First-principles data

ZnCu2Sc8 [C2/m] | r2SCAN meta-GGA | Drude plasma frequency 1.96 eV | RMS Fermi velocity 1.88 ×10⁵ m/s | interconnect figure of merit ρλ 26.8 ×10⁻¹⁶ Ω m² | lowest plasma frequency ωp 1.55 eV | largest principal plasma frequency 2.36 eV | product of resistivity and electron mean free path along the most favourable axis 21.6 ×10⁻¹⁶ Ω m²